DFT results

Within HISS, interstitial B near the interface of SiO2 on Si(001) (model 2) (0.6 Å into the Si from interface 1, bonded to 2 O + 1 Si at charge +1, bonded to 2 O + 1 Si at charge -1) (remark: one site in one model; one charge is only metastable; includes a wider rearrangement of the stack; not converged with the cell's size; the same calculation in HSE06 missed its lab check) is found to have a transition level above valence band of Si (0/-1) of 1.48 eV. interstitial H near the interface of HfO2 on Si(001) (7.9 Å into the Si from interface 2, the lower (001) face of Si against HfO2, bonded to 2 Si at charge +1, bonded to 1 Si at charge -1) was studied in HISS (remark: one site in one model; a metastable level in HSE06; its depth differs with its charge; the same calculation in HSE06 missed its lab check), where its transition level above valence band of Si (0/-1) equals 1.05 eV. Within HSE, V_O near the interfaces of a HfO2/SiO2 bilayer on Si(110) (in SiO2 (amorphous), 0.8 Å away from its boundary with the upper (110) side of the Si slab, interface no. 1, site with 2-fold silicon coordination) (remark: one site in one model; this method missed its lab check) is found to have a transition level above valence band of Si (+1/0) of 0.11 eV, a transition level below conduction band of Si (+1/0) of 1.01 eV, a transition level above valence band of amorphous SiO2 (+1/0) of 3.68 eV, a transition level below conduction band of amorphous SiO2 (+1/0) of 3.80 eV, a transition level above valence band of amorphous HfO2 (+1/0) of 2.96 eV and a transition level below conduction band of amorphous HfO2 (+1/0) of 2.59 eV. Within TASK, near-interface H interstitial in Si3N4/Si(001) (1.5 Å inside a-Si3N4 from interface 2, coordinated by 1 N (q = +1) or 1 Si (q = -1)) (remark: one site in one model; a metastable level in HSE06; the H stays a proton, with its electrons on the stack's own atoms; its depth differs with its charge; the same calculation in HSE06 missed its lab check) is found to have a transition level above valence band of Si (0/-1) of 0.26 eV.